Simulation summary

[r2SCAN+rVV10, with faces that a learned potential relaxed and DFT didn't] Ti2Cd3 [P-3m1], face: (0 0 1): energy of formation of a 5 nm nanocrystal based on surface slabs optimised with an ML potential instead of DFT = 0.194 eV/atom
[r2SCAN, with faces that a learned potential relaxed and DFT didn't] Pt2Ga3 [P-3m1], face: (0 0 1): energy of formation of a 5 nm nanocrystal based on surface slabs optimised with an ML potential instead of DFT = -0.464 eV/atom
[r2SCAN, with faces that a learned potential relaxed and DFT didn't] Pr2Co2Si2I [P-4m2]: energy of formation of a 5 nm nanocrystal based on surface slabs optimised with an ML potential instead of DFT = -0.710 eV/atom
[r2SCAN, with faces that a learned potential relaxed and DFT didn't] rhombohedral holmium oxyfluoride: energy of formation of a 5 nm nanocrystal based on surface slabs optimised with an ML potential instead of DFT = -4.166 eV/atom